Computed values

wurtzite GaN [P63mc], interstitial Mo, charge +3, spin 3/2, about Cs symmetry, nucleus: Ga with 4 N at 1.82 to 2.21 Å, 1 Mo at 2.48 Å and 1 Ga at 2.62 Å, 2.48 Å from the atom with the most spin / PBEsol on HSE06 geometries (remark: the isotropic part lacks core polarization) / isotropic ⁶⁹Ga hyperfine coupling a 0.07 MHz / axial ⁶⁹Ga hyperfine coupling b (A∥ = a + 2b) 5.15 MHz